DFT results

the gas-phase dissociation MnH(CO)2 → Mn(CO)2 + H / B2GP-PLYP-D3(BJ)//ωB97X-D3(BJ) (remark: not checked against measurements; a ground state's spin is unsure; spin-contaminated) / bond dissociation energy D_0: 2.03 eV
gas-phase dissociation MoO(OMe)2 → MoO(OMe) + OCH3 / B2GP-PLYP-D3(BJ)//ωB97X-D3(BJ) (remark: not checked against measurements; a ground state's spin is unsure) / bond dissociation energy D_0: 4.03 eV
gas-phase dissociation SiMe(OH)2 → Si(OH)2 + CH3 / ωB97M-V//ωB97X-D3(BJ) (remark: not checked against measurements) / bond dissociation energy D_0: 1.58 eV
Cl atom loss from gaseous GaClI to form GaI / CCSD(T)//ωB97X-D3(BJ) (remark: not checked against measurements) / bond dissociation energy D_0: 2.14 eV
the gas-phase dissociation AlH3(NH3) → AlH2(NH3) + H / ωB97M-V//ωB97X-D3(BJ) (remark: not checked against measurements) / bond dissociation energy D_0: 3.83 eV
F atom loss from gaseous Mo(CF<sub>3</sub>)F<sub>5</sub> to form Mo(CF<sub>3</sub>)F<sub>4</sub> / ωB97M-V//ωB97X-D3(BJ) (remark: not checked against measurements) / bond dissociation energy D_0: 3.33 eV
Br atom loss from gaseous SiFCl<sub>2</sub>Br to form SiFCl<sub>2</sub> / r2SCAN-D4//ωB97X-D3(BJ) (remark: not checked against measurements) / bond dissociation energy D_0: 3.95 eV
dissociation of ScFCl2 into ScCl2 and F in the gas phase / CCSD(T)//ωB97X-D3(BJ) (remark: not checked against measurements) / bond dissociation energy D_0: 7.08 eV
Cl atom loss from gaseous RuH<sub>2</sub>Cl<sub>2</sub> to form RuH<sub>2</sub>Cl / PBE0-D3(BJ)//ωB97X-D3(BJ) (remark: not checked against measurements; a species has a lower, rearranged form) / bond dissociation energy D_0: 3.83 eV
gas-phase dissociation InH(OMe)2 → InH(OMe) + OCH3 / PBE0-D3(BJ)//ωB97X-D3(BJ) (remark: not checked against measurements) / bond dissociation energy D_0: 2.89 eV
the gas-phase dissociation Et2S2 → CH3CH2SSCH2 + CH3, parent molecule: diethyl disulfide / r2SCAN-D4//ωB97X-D3(BJ) (remark: not checked against measurements) / bond dissociation energy D_0: 3.20 eV
Cl atom loss from gaseous RuCl<sub>2</sub> to form RuCl / ωB97M-V//ωB97X-D3(BJ) (remark: not checked against measurements) / bond dissociation energy D_0: 3.81 eV
gas-phase dissociation La(SMe)3 → La(SMe)2 + SMe / ωB97M-V//ωB97X-D3(BJ) (remark: not checked against measurements) / bond dissociation energy D_0: 3.90 eV
Br atom loss from gaseous SiHClBrI to form SiHClI / B2GP-PLYP-D3(BJ)//ωB97X-D3(BJ) (remark: not checked against measurements) / bond dissociation energy D_0: 3.81 eV
reaction CoH(CO)(g) → CoH(g) + CO(g) / ωB97M-V//ωB97X-D3(BJ) (remark: not checked against measurements; unsure, as CCSD(T) disagrees) / bond dissociation energy D_0: 1.23 eV
the gas-phase dissociation Ga(NMe3) → Ga + NMe3 / ωB97M-V//ωB97X-D3(BJ) (remark: not checked against measurements) / bond dissociation energy D_0: 0.43 eV
the gas-phase dissociation InCl(NEtMe) → In(NEtMe) + Cl / ωB97M-V//ωB97X-D3(BJ) (remark: not checked against measurements) / bond dissociation energy D_0: 2.46 eV
the gas-phase dissociation InH(NH2)2 → InH(NH2) + NH2 / CCSD(T)//ωB97X-D3(BJ) (remark: not checked against measurements) / bond dissociation energy D_0: 3.20 eV
the gas-phase dissociation MnBr(CO) → MnBr + CO / r2SCAN-D4//ωB97X-D3(BJ) (remark: not checked against measurements) / bond dissociation energy D_0: 0.95 eV
the gas-phase dissociation MoF5Cl → MoF4Cl + F / r2SCAN-D4//ωB97X-D3(BJ) (remark: not checked against measurements) / bond dissociation energy D_0: 3.87 eV
the gas-phase dissociation Hdmamp → CH2NMe2 + (CH3)2COH, parent molecule: 1-dimethylamino-2-methyl-2-propanol / r2SCAN-D4//ωB97X-D3(BJ) (remark: not checked against measurements) / bond dissociation energy D_0: 2.83 eV
the gas-phase dissociation SnCl3Br → SnCl2Br + Cl / B2GP-PLYP-D3(BJ)//ωB97X-D3(BJ) (remark: not checked against measurements) / bond dissociation energy D_0: 3.46 eV
Cl atom loss from gaseous TaCl<sub>2</sub>(NH<sub>2</sub>) to form TaCl(NH<sub>2</sub>) / PBE0-D3(BJ)//ωB97X-D3(BJ) (remark: not checked against measurements; a ground state's spin is unsure) / bond dissociation energy D_0: 4.95 eV
reaction Ni(CO)<sub>2</sub>(OH<sub>2</sub>)(g) → Ni(CO)(OH<sub>2</sub>)(g) + CO(g) / B2GP-PLYP-D3(BJ)//ωB97X-D3(BJ) (remark: not checked against measurements) / bond dissociation energy D_0: 1.52 eV